DFT results

We ran PBEsol on the (010) surface plane of NbTaAsP (#44) (slab thickness = 3.4 Å) (remark: doubtful) and found that its work function is 4.93 eV. When the (100) surface plane of NbTiO₄ (#119) (slab thickness = 3.9 Å) is calculated with PBE, the work function is 3.95 eV.